Simulation summary

According to optB88-vdW//rev-vdW-DF2, adsorbed MoF5 on Mo(110) with preadsorbed CO at 10.7 per nm² (surface cell area 1.12 nm²) (remark: the same calculation in rev-vdW-DF2 missed its lab check on clean surfaces) has an energy of adsorption (negative = exothermic) of -1.36 eV.
At the ωB97M-V//r2SCAN+rVV10 level, acetylacetone (enol) adsorbed on Si(111), with one F on each top Si atom (intact molecule, surface coverage 0.87 nm^-2) (remark: not checked against measurements; an idealized termination) shows an adsorption energy, defined as E(adsorbate/surface) − E(surface) − E(free adsorbate) of -0.39 eV.
At the r2SCAN+rVV10 level, MoO2Cl2 on hydroxylated m-ZrO2(-111) (2.3 terminal OH, 2.3 bridging OH, 2.3 H2O per nm²) (intact molecule, surface coverage 0.75 nm^-2) (remark: not checked against measurements; a bond of the surface opens) shows an adsorption energy, defined as E(adsorbate/surface) − E(surface) − E(free adsorbate) of -2.32 eV.
According to r2SCAN+rVV10//rev-vdW-DF2, MoOCl4 adsorbed on Si-terminated tetragonal MoSi2(112) precovered with 16.9 Si per nm² (1.24 nm² cell) (remark: the same calculation in rev-vdW-DF2 missed its lab check on clean surfaces; the surface itself rearranges; the layer rearranges into a lower form than its reference; the layer has a lower arrangement that the search missed) has an energy of adsorption (negative = exothermic) of -3.41 eV.